Formula; Symmetry; Case; Functional; Enthalpy of formation [eV/atom]
C36Hf12NZr24; P2/m; treated as non-magnetic; r2SCAN; -0.99